## monoclinic LiBTeO$_{5}$ in Cc
r2SCAN results
volume: 9.7 Å³/atom

## (110) tetragonal NaPd$_{4}$ surface in I4/m
r2SCAN results
work function: 2.94 eV

## tetragonal CaGaN in P4/nmm
r2SCAN+rVV10 results
net magnetic moment: 0.00 μB/atom

## (100) orthorhombic Rh$_{3}$In$_{5}$AlTe surface in Fmm2
r2SCAN results
remark: on (100), C nearest to Rh, O to Al
barrier to splitting gaseous CO2 in r2SCAN: 0.03 eV

## florenskyite (TiFeP)
r2SCAN results
density: 5.93 g/cm³
energy above competing phases: 16 meV/atom
cohesive energy: 5.23 eV/atom
states at Fermi level: 0.58 per eV per atom

## (001) tetragonal Ti$_{3}$Ge$_{3}$Sb$_{2}$As surface in P4/nmm, slab: large
r2SCAN results
adsorption energy of F by r2SCAN: -0.79 eV

## triclinic Sb$_{16}$Se$_{21}$S$_{3}$ in P-1
r2SCAN+rVV10 results
volume: 27.6 Å³/atom

## trigonal Pb$_{7}$Bi$_{3}$Te$_{8}$ in P-3m1
r2SCAN results
net magnetic moment: 0.00 μB/atom

## monoclinic Sc$_{2}$CuSi in P2$_{1}$/m
r2SCAN+rVV10 results
net magnetic moment: 0.20 μB/atom

## hexagonal BaBe$_{13}$ in P-6
r2SCAN results
formation energy: 0.06 eV/atom

## CsNb16Si4Te16 in C2/m
r2SCAN+rVV10 results
shear modulus: 16 GPa
Young's modulus: 41 GPa

## Li5Pd3H5 in P4/mmm
r2SCAN results
net magnetic moment: 0.00 μB/atom

## monoclinic Ga$_{11}$AlO$_{18}$ in Cm
r2SCAN+rVV10 results
density: 5.79 g/cm³
energy above competing phases: 6 meV/atom

## GeSi11As in Cm
HSE06 results
volume: 20.6 Å³/atom

## cubic Li$_{6}$O$_{2}$Te in Fd-3m
HSE06 results
calculated least direct gap: 4.44 eV

## trigonal MgZnBeTe$_{3}$ in P3$_{1}$
HSE06 results
calculated least direct gap: 3.21 eV
calculated band gap with spin-orbit coupling: 2.82 eV

## InGaN2 in P-4m2
HSEsol results
volume: 13.0 Å³/atom

## Lu2MnRhO6 in P-1
HSE06 results
formation energy: -2.55 eV/atom

## rhombohedral CdIn$_{2}$Se$_{4}$ (cadmium indium selenide) in R-3m
the study of doping limits (r2SCAN+rVV10, against HSE06's band edges) results
p-type doping limit above the valence-band top: 0.81 eV
n-type doping limit below the conduction-band bottom: -0.39 eV

## triclinic InGa$_{3}$O$_{6}$ in P-1
derived from the study of a defect (r2SCAN, against HSE06's band edges), and from the study of self-trapping (r2SCAN, with the carrier's self-interaction removed) results
cost of replacing a hole by a proton: -1.65 eV

## hexagonal ZrGa$_{2}$ in P6$_{3}$/mmc
r2SCAN results
calculated band gap: 0.00 eV

## rhombohedral Cs$_{7}$Rb$_{2}$Ag$_{3}$As$_{2}$I$_{6}$ in R-3m
r2SCAN+rVV10 results
volume: 40.5 Å³/atom

## Hg2Cd3SeS4 in I-4m2, interstitial H
r2SCAN+rVV10, against HSE06's band edges results
formation energy of interstitial H⁺ at the valence-band top: 0.18 eV

## monoclinic Y$_{7}$Cu$_{16}$Sc$_{8}$GaTe$_{32}$ in Cm
HSEsol results
density: 6.00 g/cm³
energy above competing phases: 44 meV/atom

## VOsB4 in Pmma
r2SCAN results
density: 9.01 g/cm³
energy above competing phases: 81 meV/atom
cohesive energy: 6.68 eV/atom
states at Fermi level: 0.28 per eV per atom

## tetragonal Li$_{10}$Mg$_{4}$MoN$_{8}$ in I-4m2
HSEsol results
calculated band gap: 3.04 eV

## hexagonal KW$_{4}$N$_{6}$ in P-6m2
r2SCAN results
net magnetic moment: 0.00 μB/atom

## La2In3Bi3 in Pmmm
r2SCAN+rVV10 results
shear modulus: 24 GPa
Young's modulus: 64 GPa

## triclinic Cu$_{4}$HfW$_{3}$O$_{16}$ in P1
r2SCAN results
volume: 10.8 Å³/atom

## Ag2Ge13O24 in P21/c
r2SCAN results
mean surface energy of the equilibrium shape: 0.44 J/m²
share of the equilibrium shape on its main form of face: 74 %
flatness of the equilibrium shape: 4.63
elongation of the equilibrium shape: 1.26
sphericity of the equilibrium shape: 0.59
formation energy of a 5 nm particle: -1.582 eV per atom

## cubic MgNi$_{3}$B in Pm-3m
r2SCAN+rVV10 results
bulk modulus: 168 GPa

## orthorhombic Ti$_{2}$Pd$_{2}$Pt in Cmcm
r2SCAN results
density: 10.89 g/cm³
energy above competing phases: 2 meV/atom
cohesive energy: 5.44 eV/atom
states at Fermi level: 0.60 per eV per atom